Within DFT-r2SCAN, a Mg4PtPdGe2(11-20) slab in P-6m2, no. 187 (10.9 Å thick film) is found to have a γ_surf of 0.93 J/m^2.
a RuIr(001) slab in Pmma, no. 51 (18.8 Å thick film) was studied in MACE-MPA-0 (machine-learned potential), where its γ_surf equals 2.63 J/m^2.